Simulation summary

| crystal | symmetry | system | functional | result | experiment |
|---|---|---|---|---|---|
| (SF3)(BF4) | I-42m | (310) surface plane | r2SCAN+rVV10 | surface energy per unit area 0.06 J/m^2 | - |
| Ac2O2Te | I4/mmm | - | r2SCAN+rVV10 | V/N 24.3 A^3/atom | - |
| NaNi2O4 | P2/m | - | r2SCAN+U | incompressibility 96 GPa | - |
| InF3 | R-3c | - | r²SCAN | E_f -2.81 eV per atom | formation enthalpy -1189.9 kJ/mol (298 K) |
| KZnGaAl2P4 | R3m | temperature: 300 | Boltzmann equation in PET-MAD, on a structure that the potential relaxed and DFT didn't | average phonon thermal conductivity at 300 K from Boltzmann transport with an ML potential 9.31 W/mK; κ_L along the highest-κ_L direction (BTE, MLIP, 300 K) 13.08 W/mK; smallest principal value of the MLIP-based BTE lattice thermal conductivity tensor at 300 K 1.78 W/mK; ratio of maximum to minimum directional lattice thermal conductivity at 300 K from the Boltzmann transport equation with a machine learning interatomic potential 7.35; isotopically pure mean κ_L at 300 K (MLIP, BTE) 9.56 W/mK; MLIP-predicted mean relative line width of the phonon modes at 300 K from the Peierls-Boltzmann equation 0.87 % | - |
| MgAl4SiP6 | I212121 | - | Boltzmann equation in r2SCAN | max-to-min anisotropy ratio of the phonon thermal conductivity at 300 K from r²SCAN BTE calculations 1.43; minimum principal component of κ_ph(300 K) from the BTE at the r²SCAN level 32.76 W/mK; mean fractional phonon linewidth at T = 300 K from r²SCAN Boltzmann transport calculations 0.35 %; directionally averaged lattice contribution to the thermal conductivity at 300 K (DFT, r2SCAN) 41.2 W/mK | - |
| BN | P63/mmc | carriers: holes | a model fitted to full electron-phonon transport (PBEsol, on bands fitted to HSE06's) | optimised power factor S²σ for hole doping (directional mean, model calibrated on full matrix elements) 240 μW/(cm K²) | - |
| LiGaTiGeO6 | R3 | - | PBEsol | E_f -2.26 eV per atom | - |
| RhPd2Sn4 | R-3m | - | r²SCAN | incompressibility 110 GPa | - |
| Ti3Nb2B2 | Cmmm | - | r²SCAN | ρ 6.09 g cm⁻³; energy above the convex hull of competing phases 85 meV per atom; E_coh per atom 6.04 eV per atom; N(E_F) 0.99 per eV per atom | - |
| CaYAlSi2 | Pnma | - | r²SCAN | incompressibility 78 GPa | - |
| Bi2FeScO6 | P2_1 | - | a switching path (energies and Berry phases in r2SCAN+U) | intrinsic coercive field 6.5 MV/cm | - |